r²SCAN run on La2PtZn4Ge3 in P-4m2, no. 115 finished: main component Vzz of the EFG tensor at Pt = -19.8 ×10²¹ V/m², Pt-site field-gradient asymmetry parameter = 0.00
r²SCAN run on HfRhAu2 in Pmmn, no. 59 finished: main component Vzz of the EFG tensor at Au = -3.66 ×10²¹ V/m², Au-site field-gradient asymmetry parameter = 0.16, modulus of the gold nuclear quadrupole coupling e²Qq/h = 48.5 MHz, Au NQR frequency ν_NQR (highest line) = 24.3 MHz
r²SCAN run on ZrRhIrSn in I-4m2, no. 119 finished: main component Vzz of the EFG tensor at Ir = -9.28 ×10²¹ V/m², Ir-site field-gradient asymmetry parameter = 0.00, modulus of the iridium nuclear quadrupole coupling e²Qq/h = 183 MHz, Ir NQR frequency ν_NQR (highest line) = 91.5 MHz
r²SCAN run on HgCd(CO3)2 in C2/c, no. 15 finished: main component Vzz of the EFG tensor at Hg = 11.8 ×10²¹ V/m², Hg-site field-gradient asymmetry parameter = 0.66, modulus of the mercury nuclear quadrupole coupling e²Qq/h = 110 MHz, Hg NQR frequency ν_NQR (highest line) = 59.1 MHz
r²SCAN run on CaPt4Zn4 in P4_2/nmc, no. 137 finished: main component Vzz of the EFG tensor at Pt = -16.4 ×10²¹ V/m², Pt-site field-gradient asymmetry parameter = 0.07
r²SCAN run on RhAuSn4 in P4/mmm, no. 123 finished: main component Vzz of the EFG tensor at Rh = -0.17 ×10²¹ V/m², main component Vzz of the EFG tensor at Au = -1.22 ×10²¹ V/m², Au-site field-gradient asymmetry parameter = 0.00, modulus of the gold nuclear quadrupole coupling e²Qq/h = 16.1 MHz, Au NQR frequency ν_NQR (highest line) = 8.05 MHz
r²SCAN run on NiAuSi2 in P-3m1, no. 164 finished: main component Vzz of the EFG tensor at Au = -30.9 ×10²¹ V/m², Au-site field-gradient asymmetry parameter = 0.00
r²SCAN run on C15 GdIr2 finished: main component Vzz of the EFG tensor at Ir = -22.7 ×10²¹ V/m², Ir-site field-gradient asymmetry parameter = 0.00, modulus of the iridium nuclear quadrupole coupling e²Qq/h = 447 MHz, Ir NQR frequency ν_NQR (highest line) = 224 MHz